Simulation summary

1. bond scission in Mo(NH3)Cl2* to give MoCl2* and NH3* on a β-Mo2N(001) slab terminated by Mo and N atoms: rev-vdW-DF2 molybdenum-nitrogen distance in the activated complex (bond being broken) 2.69 Å, rigid-slab imaginary frequency at the first-order saddle point, given as a positive number 102 1/cm, transition-state net Bader charge of the adsorbate -0.53 e, change in forward activation energy on including zero-point energy -0.07 eV
2. *MoN(CO)2 → *Mo(CO)2 + *N over Mo(110): rev-vdW-DF2 molybdenum-nitrogen distance in the activated complex (bond being broken) 2.92 Å, rigid-slab imaginary frequency at the first-order saddle point, given as a positive number 99 1/cm, transition-state net Bader charge of the adsorbate -2.99 e, change in forward activation energy on including zero-point energy -0.02 eV